## Fe3 Ta1 V2 (P4/mmm, No. 123)
DFT (r2SCAN) results
field gradient Vzz (Ta): 1.91 ×10²¹ V/m²
field gradient's asymmetry (Ta): 0.00
quadrupole coupling size (Ta): 146 MHz
highest NQR line (Ta): 31.4 MHz
field gradient Vzz (V): 0.05 ×10²¹ V/m²
field gradient's asymmetry (V): 0.00

## As3 Ge3 Sc10 (P6̄2m, No. 189)
DFT (r2SCAN) results
electrons outside the atoms per formula unit: 0.35